First-principles data

Task: estimate the LDA result for KNaSr2Br6 in R3, #146.
Answer: E_f -2.19 eV per atom